* monoclinic HfO2 (space group P21/c), Sn on Hf's site next to interstitial H, net spin 0 μB at charge -1 and 1 μB at charge -2, in a metastable form at charge -2: r2SCAN (remark: one charge is never the lowest (negative U); the pair isn't bound at some charges; from an extrapolated curve; such barriers missed their lab check, and real ones can be far lower) Marcus barrier height for electron trapping at the defect with charge -1 0.17 eV
* beta-Ga₂O₃, vacancy on the Ga sublattice paired with Ga-site Zr, on the Ga site with 4 O neighbours at a mean 1.84 Å and the Ga site with 4 O neighbours at a mean 1.84 Å, net spin 2 μB at charge +2 and 1 μB at charge +1: DD-r2SCAN (remark: the same atoms are lower as another defect; one charge is never the lowest (negative U); the pair isn't bound at some charges; the carrier changes its orbital on the way; one vibration describes it poorly; the host also self-traps holes; such barriers missed their lab check, and real ones can be far lower) Marcus barrier height for hole trapping at the defect with charge +1 0.00 eV
* HfZrO4 (space group Pc), C on O's site next to interstitial H, on the O site with 1 Hf + 2 Zr neighbours at a mean 2.11 Å, net spin 0 μB at charge +3 and 1 μB at charge +2, in a metastable form at charge +2: HSE06 (remark: it has rearranged away from the named sites; one charge is never the lowest (negative U); the carrier changes its orbital on the way; such barriers missed their lab check, and real ones can be far lower) Marcus barrier height for electron trapping at the defect with charge +3 0.00 eV
* rutile (O₂Ti), Ti-site Rh, net spin 3 μB at charge +2 and 2 μB at charge +1: r2SCAN (remark: depends on the cell's size; from an extrapolated curve; such barriers missed their lab check, and real ones can be far lower) Marcus barrier height for electron trapping at the defect with charge +2 0.87 eV